Within r2SCAN+rVV10 on rescaled r2SCAN geometries, CoSi2 in Fm-3m is found to have a formation energy per atom of -0.43 eV atom⁻¹. When CoSi2 (Fm-3m) is measured, the formation enthalpy is -24.6 kcal/mol (298 K).
Within r2SCAN, Ta5N6 in P63/mcm is found to have a formation energy per atom of -1.28 eV atom⁻¹.